Simulation summary

## surface reaction H2O(ads) + I(ads) → HI(ads) + OH(ads) on γ-TiAl(110), Al-terminated
r²SCAN+rVV10//rev-vdW-DF2 results
remark: the same calculation in rev-vdW-DF2 missed its lab check; a lower minimum lies just before the saddle; the slab's lower magnetic state isn't used
E_act vs. separately adsorbed reactants: 0.71 eV

## dinickel silicide (Ni2Si) (Pnma), Si-on-Ni antisite defect, site with mult. 4 and site symm. .m., lowest in energy of those found
PBEsol + dilute-defect thermodynamics with r²SCAN vibrations results
remark: not checked against measurements
lg cd at thermal equilibrium, 400 °C, stoichiometric material, cd per lattice site: -16.1
lg cd at thermal equilibrium, 400 °C, +0.2 at.% Ni off stoichiometry, cd per lattice site: -20.8
lg cd at thermal equilibrium, 400 °C, +0.2 at.% Si off stoichiometry, cd per lattice site: -3.0

## Cl⁻ formation from gaseous AlCl2(NSi2H6) by electron-induced ion-pair dissociation, leaving a rearranged AlCl(NSi2H6)⁺ fragment
CCSD(T)//ωB97X-D3(BJ) results
remark: not checked against measurements
reaction threshold energy from thermochemistry at 0 K: 8.36 eV

## O loss from CH3C(O)2CHC(CH3)O* to give acac* + O* on Ru(10-11), acac: acetylacetonate
r²SCAN+rVV10//rev-vdW-DF2 results
remark: the same calculation in rev-vdW-DF2 missed its lab check
transition-state energy relative to the adsorbed reactant: 0.38 eV

## am-InGaZnO4, O atom (bonded to 1 In, 1 Ga and 1 Zn; 3.69 Å from the defect) at interstitial H (charge +1; as a hydroxyl; nearest metals Zn at 2.2 Å, Ga at 2.3 Å, In at 2.4 Å, In at 2.6 Å and Zn at 2.7 Å)
r2SCAN results
remark: such values missed their lab check; a learned potential made the glass
nuclear quadrupole coupling constant C_Q of ¹⁷O: 6.02 MHz
EFG tensor asymmetry: 0.48

## the aqueous cleavage of the Si-Si bond of Si(OH)3-SiH3 (a cluster model of silicon) by water, 3 further explicit waters, in pure water, associative path
DLPNO-CCSD(T)/CBS//B3LYP-D4 plus ωB97M-V/SMD solvation results
remark: this method missed its lab check
overall free-energy barrier ΔG‡ (25 °C, largest climb from the reactants or any earlier minimum): 111.8 kJ mol⁻¹
log10 of the pseudo-first-order Eyring rate constant per bond in s⁻¹ at 25 °C in pure water: -6.8

## Al/Ge co-doped HfO2 (12.5/6.25 cat.%, antipolar o-phase, Pbca) with 3.12% of its O sites vacant for charge balance, no applied stress, one SQS realization with cell contents Hf26Al4Ge2O62
r²SCAN+rVV10 results
ECN(O): 3.1
average bond length of O: 2.063 Å

## the reaction cyclo[CH2CH2CH2CHCH]* → cyclo[CH2CH2CHCHCH]* + H* on Mo(111)
harmonic transition-state theory on optB88-vdW//rev-vdW-DF2 results
remark: the same calculation in rev-vdW-DF2 missed its lab check on barriers
log₁₀ of the forward rate constant kf (s⁻¹) at 200 °C: 10.6
log₁₀ of the forward rate constant kf (s⁻¹) at 300 °C: 11.0
log₁₀ of the forward rate constant kf (s⁻¹) at 400 °C: 11.3
log10 of the reverse rate constant in s⁻¹ at 300 °C, per site at unit coverages: 7.8
common logarithm of the reaction probability per molecule striking the surface from the gas at 300 °C: 0.0

## amorphous In2O3, O atom (bonded to 3 In at 2.08 to 2.10 Å), defect-free, quenched sample 1
HSE06 on r²SCAN geometries results
remark: such values missed their lab check; a learned potential made the glass
nuclear quadrupole coupling constant C_Q of ¹⁷O: -2.49 MHz

## aqueous conversion of [Mg(H2PO4)(H2O)5]⁺ (octahedral, singlet, ligand bound by 1 phosphoryl O, protonated at phosphoryl O ×2) to [Mg(H2PO4)(H2O)4]⁺ (trigonal bipyramidal, singlet, ligand bound by 1 phosphoryl O, protonated at phosphoryl O ×2), balanced by liquid water; ligand, in any protonation state: phosphate
ωB97M-V/SMD//B3LYP-D4 with no outer waters results
remark: not checked against measurements
standard free energy change ΔG° at 25 °C: 13.4 kJ mol⁻¹

## GeSi3 (P-4m2), Ca substituting for Ge, chemically ordered alloy
r²SCAN with HSE06 band edges results
remark: a charge may not be stable; this method missed its lab check
transition level ε(1-/2-) measured from the VBM: 0.83 eV
transition level ε(1-/2-) measured down from the CBM: 0.09 eV

## 6-atom Au nucleus on an Ir(111) substrate, lowest-lying isomer found, unreacted with the support
r²SCAN+rVV10 results
remark: this method missed its lab check; a larger cell may hold a lower, longer shape
energy gain per atom on clustering of isolated adatoms (positive if clustering is favourable): 0.26 eV
E_detach (one atom to an isolated adatom): 0.43 eV
energy per metal atom referenced to the bulk phase of the metal: 0.11 eV
Eb/n relative to isolated gas-phase atoms (positive = bound): 3.70 eV
splitting energy into 4-atom + 2-atom adsorbed clusters: 0.64 eV
splitting energy into 3-atom + 3-atom adsorbed clusters: 0.70 eV

## ScAl7N8 (Cm), Zn substituting for Al, ordered alloy, Wyckoff position 2a, coordinated by 4 N at an average distance of 1.91 Å
r²SCAN with HSE06 band edges + a polaron self-interaction correction results
remark: this method missed its lab check on levels
ZPL (e⁻ capture at q = 0): 4.03 eV
E_rel (e⁻ capture at q = 0): 0.56 eV
mean energy of the phonons coupled to electron capture by a center of charge 0: 75 meV
lower-bound estimate of the Huang–Rhys parameter S for electron trapping in charge state 0: 7.4
classical barrier for electron capture by multiphonon emission at a center of charge 0: 5.37 eV
full width at half maximum of the emission band at 300 K for electron capture at charge 0: 0.51 eV

## tin-doped HfO2 in the polar Pca2_1 phase, Sn on 6.25% of cation sites, (001) film, -2% epitaxial strain, one Hf30Sn2O64 SQS supercell
r2SCAN results
remark: not checked against measurements
a-axis lattice constant: 5.150 Å
lattice constant b: 4.927 Å
cell parameter c: 5.124 Å

## aqueous Si-N acid hydrolysis of Si(NH2)2(OH)-N(SiH3)2 (SiN cluster model) with H3O⁺, 3 additional explicit water molecules, 1 M etchant, associative mechanism
r²SCAN-D4/SMD//B3LYP-D4 results
remark: this method missed its lab check
reactant-complex free energy at 25 °C, referenced to the free reactants: -12.3 kJ mol⁻¹
G(TS1) − G(separated reactants) for Si–O formation at 25 °C: 4.9 kJ mol⁻¹
ΔG(INT1, adduct) at 25 °C relative to separated reactants: -13.8 kJ mol⁻¹
Gibbs energy ΔG at 25 °C of transition state 2 (3 hydrogen transfers) referenced to infinitely separated reactants: 0.2 kJ mol⁻¹
Gibbs free energy of the second intermediate (adduct) relative to the separated reactants at 25 °C: -66.4 kJ mol⁻¹
TS3 free energy referenced to the free reactants (Si-O bond making, 25 °C): -30.6 kJ mol⁻¹

## freestanding (100)-oriented film of rocksalt MgO (Fm-3m, 8 cation layers thick), 2×2 cell, with 1 × (O replaced by 2 F) on each face per 35 Å² cell
r²SCAN+rVV10 results
remark: the same calculation in HSE06 missed its lab check; the k-mesh can miss a band edge
bulk-referenced ionization potential (average of the two surfaces): 7.03 eV